Formula  Space group  Case  Method  Remark  Result
silver(I,III) oxide (AgO)  P4<sub>2</sub>/mmc  +1.5% equibiaxial strain in (001)  PBEsol  -  average DOS within approximately ±0.2 eV of the Fermi level 0.425 states/eV per atom; mean magnitude of the group velocity on the Fermi surface 3.727 10⁵ m/s; energy difference ΔE with respect to the unstrained lattice 1.891 meV/atom; average in-plane stress (tensile positive) 1.649 GPa
Cu1 Mg1 O2  P-6m2  -  RPBE  -  average DOS within approximately ±0.2 eV of the Fermi level 0.484 states/eV per atom; mean magnitude of the group velocity on the Fermi surface 2.819 10⁵ m/s
hexagonal rhenium diboride  P6<sub>3</sub>/mmc  -  PBEsol+SOC  -  average DOS within approximately ±0.2 eV of the Fermi level 0.219 states/eV per atom
B2 CuPd  Pm-3m  +2% equibiaxial strain in (001)  PBEsol  doubtful  average DOS within approximately ±0.2 eV of the Fermi level 0.726 states/eV per atom